{"compound": "amorphous Si₃N₄ with surface densities of 4.3 NH₂ and 4.3 NH per nm²", "system": "reaction Ru(tmm)(CO)3 → Ru(tmm)(CO)2* + CO (Ru(tmm)(CO)3 = tricarbonyl(trimethylenemethane)ruthenium) at a full inhibitor layer of trichloro(propyl)silane (bound by Si(nPr)Cl3 + H* → SiC3H7Cl2* + HCl; 2.6 per nm²), 10 Pa gas pressure, 1.16 nm² cell", "method": "transition-state theory on r2SCAN+rVV10", "remark": "not checked against measurements; a higher saddle may lie on the way; from a constrained structure, not a true saddle; its edge-sharing tetrahedra may be unusually reactive; one patch of a glass that a learned potential made; the slab has a lower form; with estimated vibrations", "Arrhenius parameter Ea for the rate constant from the adsorbed state at 250 °C [eV]": 2.52, "log10 of the frequency factor for reaction of the adsorbed molecule in s⁻¹ at 250 °C": 13.5, "log10 of the forward rate constant from the adsorbed state (s⁻¹) at 250 °C": -10.8, "log10(k_−1/s⁻¹) for the reverse step at 250 °C": 5.8, "log10 of the reactive uptake coefficient at 250 °C": -23.4}
{"compound": "Ru(0001) (clean surface)", "system": "reaction Hthd → C11H19O2* + H* (by C-H scission; Hthd = 2,2,6,6-tetramethyl-3,5-heptanedione (enol)), 10 Pa gas pressure, 1.57 nm² cell", "method": "transition-state theory on r2SCAN+rVV10", "remark": "this method missed its lab check on sticking probabilities", "Arrhenius parameter Ea for the rate constant from the adsorbed state at 250 °C [eV]": 0.39, "log10 of the frequency factor for reaction of the adsorbed molecule in s⁻¹ at 250 °C": 13.1, "log10 of the forward rate constant from the adsorbed state (s⁻¹) at 250 °C": 9.4, "log10(k_−1/s⁻¹) for the reverse step at 250 °C": 7.2, "log10 of the reactive uptake coefficient at 250 °C": 0.0}
{"compound": "amorphous Al2O3 with 7.2 OH per nm²", "system": "reaction O-H* + SiMe2(tBu)(NMe2) → O-SiMe2(tBu)* + HNMe2 (SiMe2(tBu)(NMe2) = (tert-butyl)(dimethylamino)dimethylsilane), 1.11 nm² cell, gas at 10 Pa", "method": "transition-state theory on rev-vdW-DF2//r2SCAN+rVV10", "remark": "this method missed its lab check on sticking probabilities; one patch of a glass that a learned potential made; the saddle may be that of another motion; the slab has a lower form", "Arrhenius parameter Ea for the rate constant from the adsorbed state at 250 °C [eV]": 1.30, "log10 of the forward rate constant from the adsorbed state (s⁻¹) at 250 °C": -1.5, "log10(k_−1/s⁻¹) for the reverse step at 250 °C": -5.0, "log10 of the reactive uptake coefficient at 250 °C": -12.0}
{"compound": "a-HfO₂ slab with 6.7 surface OH per nm²", "system": "reaction O-H* + HfI4 → O-HfI3* + HI at a full inhibitor layer of acetylacetone (enol) (bound by Hacac + OH* → C5H7O2* + H2O; 3.3 per nm²), less one molecule per cell,, 10 Pa gas pressure, 1.19 nm² cell", "method": "transition-state theory on optB88-vdW//r2SCAN+rVV10", "remark": "not checked against measurements; an unconfirmed saddle; one patch of a glass that a learned potential made; with estimated vibrations", "Arrhenius parameter Ea for the rate constant from the adsorbed state at 250 °C [eV]": 1.13, "log10 of the forward rate constant from the adsorbed state (s⁻¹) at 250 °C": 2.2, "log10(k_−1/s⁻¹) for the reverse step at 250 °C": -1.2, "log10 of the reactive uptake coefficient at 250 °C": -3.6}
{"compound": "pristine TiN(100)", "system": "reaction APTES → Si(OEt)2(C3H8N)* + OEt* (APTES = (3-aminopropyl)triethoxysilane), 10 Pa gas pressure, 1.16 nm² cell", "method": "transition-state theory on optB88-vdW//r2SCAN+rVV10", "remark": "r2SCAN+rVV10 missed its lab check on sticking probabilities; crowded by its periodic images", "Arrhenius parameter Ea for the rate constant from the adsorbed state at 250 °C [eV]": 0.72, "log10 of the forward rate constant from the adsorbed state (s⁻¹) at 250 °C": 7.6, "log10 of forward reaction events per site per second at 250 °C, disregarding the reverse reaction": 4.2}
{"compound": "SiOCH model surface of methylated a-SiO₂ (2.8 Si-CH₃/nm², 1.4 OH/nm²)", "system": "reaction OH* + pyrrole → NC4H4* + H2O, 10 Pa gas pressure, 1.45 nm² cell", "method": "transition-state theory on r2SCAN+rVV10", "remark": "this method missed its lab check on sticking probabilities; one patch of a glass that a learned potential made; the slab may have a lower form", "Arrhenius parameter Ea for the rate constant from the adsorbed state at 250 °C [eV]": 1.89, "log10 of the frequency factor for reaction of the adsorbed molecule in s⁻¹ at 250 °C": 11.7, "log10 of the forward rate constant from the adsorbed state (s⁻¹) at 250 °C": -6.4, "log10(k_−1/s⁻¹) for the reverse step at 250 °C": -0.8, "log10 of the reactive uptake coefficient at 250 °C": -17.0}
{"compound": "bare Cu(111)", "system": "reaction Si2Cl6 → Si(SiCl3)Cl2* + Cl*, 0.88 nm² cell, gas at 10 Pa", "method": "transition-state theory on rev-vdW-DF2//r2SCAN+rVV10", "remark": "this method missed its lab check on sticking probabilities; a lower, reacted state exists; with estimated vibrations", "Arrhenius parameter Ea for the rate constant from the adsorbed state at 250 °C [eV]": 0.73, "log10 of the forward rate constant from the adsorbed state (s⁻¹) at 250 °C": 5.7, "log10(k_−1/s⁻¹) for the reverse step at 250 °C": -4.1, "log10 of the reactive uptake coefficient at 250 °C": -7.6}
{"compound": "bare Mo(110)", "system": "reaction Hf(NMe2)4 → C8H23HfN4* + H* (by C-H scission; Hf(NMe2)4 = tetrakis(dimethylamido)hafnium) at a full inhibitor layer of butanal (bound by butanal → C4H7O* + ½ H2; 5.9 per nm²), 1.54 nm² cell, gas at 10 Pa", "method": "transition-state theory on optB88-vdW//r2SCAN+rVV10", "remark": "not checked against measurements; a higher saddle may lie on the way; with estimated vibrations", "Arrhenius parameter Ea for the rate constant from the adsorbed state at 250 °C [eV]": 2.98, "log10 of the forward rate constant from the adsorbed state (s⁻¹) at 250 °C": -19.6, "log10 of the reactive uptake coefficient at 250 °C": -32.3}
{"compound": "W(110) (clean surface)", "system": "reaction Mo(cht)(CO)3 → C10H7MoO3* + H* (by C-H scission; Mo(cht)(CO)3 = tricarbonyl(cycloheptatriene)molybdenum) at a full inhibitor layer of aniline (bound by aniline → C6H6N* + ½ H2; 2.0 per nm²), 10 Pa gas pressure, 1.48 nm² cell", "method": "transition-state theory on optB88-vdW//r2SCAN+rVV10", "remark": "not checked against measurements; with estimated vibrations", "Arrhenius parameter Ea for the rate constant from the adsorbed state at 250 °C [eV]": 0.20, "log10 of the forward rate constant from the adsorbed state (s⁻¹) at 250 °C": 11.2, "log10(k_−1/s⁻¹) for the reverse step at 250 °C": 7.1, "log10 of the reactive uptake coefficient at 250 °C": -0.1}